Task: estimate the r2SCAN+rVV10 result for polar orthorhombic (Pca21) Hf0.5Zr0.5O2 with Sc on 6.25% of the cation sites and compensating vacancies on 1.56% of the O sites (clamped to the polar phase's (111) plane at +2% biaxial strain, in its own lowest orientation, one quasi-random Hf15Zr15Sc2O63 cell).
Answer: ECN of O 3.4 and mean bond length around O 2.144 Å

Q: What does r2SCAN+rVV10 give for polar orthorhombic (Pca21) Hf0.5Zr0.5O2 with Sr on 3.12% of the cation sites and compensating vacancies on 1.56% of the O sites ((111) film, +2% biaxial strain, one Zr16Hf15SrO63 SQS)?
A: The ECN of O is 3.3 and the mean bond length around O is 2.146 Å.

Q: What does r2SCAN+rVV10 give for the nonpolar orthorhombic Pbcn polymorph of Hf0.5Zr0.5O2 in which Ta occupies 6.25% of the metal positions and N occupies 3.12% of the anion positions (σ = 0, single SQS configuration, Hf15Zr15Ta2O62N2)?
A: The ECN of O is 2.9, the mean bond length around O is 2.085 Å, the ECN of N is 2.6 and the mean bond length around N is 2.001 Å.

Task: estimate the r2SCAN+rVV10 result for rocksalt-structured ZnO with 4.17% of its cation sites taken by Li and 4.17% by Ga (σ = 0, single SQS configuration, Zn44Li2Ga2O48).
Answer: ECN of O 5.9 and mean bond length around O 2.118 Å